tetragonal BaEuFe2O5 in No. 123, neutral vacant O site (VO) (site 2 of 2), 36-atom host supercell
functional: PBEsol
remark: not the ground state
density of states within about 0.4 eV of the Fermi level: 1.115 states/eV per atom
spin polarisation near the Fermi level: 39.59 %
net spin moment of the cell: 52.92 μB
largest spin moment on one atom: 6.307 μB

Sr4Cr3O10 in I4/mmm, N substituting for O (site 2 of 4), 5% N
functional: r2SCAN
remark: not the ground state
density of states within about 0.4 eV of the Fermi level: 0.343 states/eV per atom
largest spin moment on one atom: 1.935 μB

trigonal CaGeSeO6 in No. 149, (11-20) surface plane, 7.3 Å thick layer
functional: rVV10
ionization potential: 7.2 eV

rhombohedral Ca2AuO2Br in No. 166, neutral H interstitial (H_i), 24-atom host supercell
functional: PBEsol
remark: doubtful
net spin moment of the cell: 0.333 μB
largest spin moment on one atom: 0.052 μB